Calculated properties

We ran r²SCAN+rVV10//rev-vdW-DF2 on Rh(EtCp)(chd) adsorbed on Rh(211) (chd: 1,3-cyclohexadiene) (remark: the same calculation in rev-vdW-DF2 missed its lab check; the slab's lower magnetic state isn't used) and found that its chemisorption or physisorption energy (negative if bound) is -4.24 eV and its formation energy referenced to solid Rh and gas-phase CH4 and H2 is 11.16 eV.
We ran RPBE-D3//r²SCAN+rVV10 on ZrCl4 at the H-terminated 4H-SiC(0001) surface, one H atom per topmost Si (coverage 1.02 per nm², intact) (remark: not checked against measurements) and found that its E_slab+ads − E_slab − E_ads,free is -0.37 eV.
We ran r²SCAN+rVV10//rev-vdW-DF2 on AlHCl2* on Al/Sc-terminated Al3Sc(111) (remark: the same calculation in rev-vdW-DF2 missed its lab check) and found that its chemisorption or physisorption energy (negative if bound) is -1.79 eV and its formation energy referenced to solid Al and gas-phase HCl and H2 is -3.46 eV.
When SiH2Cl2 adsorbed on a bare TiSi2 (C54) (001) slab (coverage 0.64 per nm², intact) is calculated with r²SCAN+rVV10 (remark: not checked against measurements; the thin slab distorts; the surface is metastable, as it has a lower form; at best metastable, as a reacted form is lower in r2SCAN+rVV10), the E_slab+ads − E_slab − E_ads,free is -1.30 eV.
When SiF2 on Mo(111) is calculated with RPBE//rev-vdW-DF2 (remark: the same calculation in rev-vdW-DF2 missed its lab check), the chemisorption or physisorption energy (negative if bound) is -2.41 eV and the ΔE_form with HF, SiH4 and H2 gases as the energy reference is -3.30 eV.
When H2O adsorbed on a free monolayer of WSe2 (coverage 0.66 per nm², intact) is calculated with RPA+rSE@PBEsol//r²SCAN+rVV10 (remark: not checked against measurements; probably bound too strongly, as single excitations are large), the E_slab+ads − E_slab − E_ads,free is -0.13 eV.
We ran ωB97M-V//r²SCAN+rVV10 on MeSO3H adsorbed on Si(100)-(2×1), with one OH and one H on each dimer, and every OH on the same side of the row (coverage 0.85 per nm², intact) (remark: not checked against measurements; at best metastable, as a reacted form is lower in r2SCAN+rVV10) and found that its E_slab+ads − E_slab − E_ads,free is -0.95 eV.
We ran vdW-DF2 on Hf(NMe2)4 adsorbed on bare NiAl(110) (coverage 1.08 per nm², intact) (remark: the same calculation in r2SCAN+rVV10 missed its lab check) and found that its E_slab+ads − E_slab − E_ads,free is -1.36 eV.
We ran HSE06-D3//r²SCAN+rVV10 on N2 precursor or reactant on a fluorinated α-Al2O3(0001) surface with 15.3 bridging fluorine atoms per nm² (coverage 0.73 per nm², intact) (remark: not checked against measurements) and found that its E_slab+ads − E_slab − E_ads,free is -0.13 eV.
When BCl3 on the pristine trigonal α-quartz SiO2 (0001) surface closed by siloxane bridges (coverage 0.70 per nm², intact) is calculated with ωB97M-V//r²SCAN+rVV10 (remark: not checked against measurements), the E_slab+ads − E_slab − E_ads,free is -0.37 eV.
We ran r²SCAN+rVV10 on octafluorocyclobutane adsorbed on amorphous Si3N4 with 4.3 NH2 and 4.3 NH per nm² (coverage 0.86 per nm², intact) (remark: not checked against measurements; one small patch, and a learned potential made the glass; the surface is metastable, as it has a lower form) and found that its E_slab+ads − E_slab − E_ads,free is -0.55 eV.
We ran ωB97M-V//r²SCAN+rVV10 on F2 on chlorinated monoclinic HfO2(-111) with 2.3 terminal and 6.9 bridging Cl per nm² (coverage 0.76 per nm², intact) (remark: not checked against measurements; at best metastable, as a reacted form is lower in r2SCAN+rVV10) and found that its E_slab+ads − E_slab − E_ads,free is 0.27 eV.
We ran rev-vdW-DF2 on BH3 on clean RuAl(110) (coverage 1.00 per nm², intact) (remark: the same calculation in r2SCAN+rVV10 missed its lab check; partly dissociated, with a bond stretched by over 18%; counts from the monomer, though the vapour can be largely dimers) and found that its E_slab+ads − E_slab − E_ads,free is -2.66 eV.
We ran r²SCAN+rVV10//rev-vdW-DF2 on IrO2 on Ir(111) (remark: the same calculation in rev-vdW-DF2 missed its lab check) and found that its chemisorption or physisorption energy (negative if bound) is -4.63 eV and its formation energy referenced to solid Ir and gas-phase H2O and H2 is 2.23 eV.
When SiCl3CH3/NiSi2(111) (Si-terminated) is calculated with RPBE//rev-vdW-DF2 (remark: the same calculation in rev-vdW-DF2 missed its lab check), the chemisorption or physisorption energy (negative if bound) is 0.22 eV and the formation energy ΔE_f with respect to gaseous CH4, SiH4, HCl and H2 is -1.74 eV.
When HF adsorbed on fluorinated rutile GeO2(110), with 5.6 terminal F and 5.6 bridging F per nm² (coverage 0.93 per nm², intact) is calculated with RPBE-D3//r²SCAN+rVV10 (remark: not checked against measurements; depends on the slab's thickness), the E_slab+ads − E_slab − E_ads,free is -0.22 eV.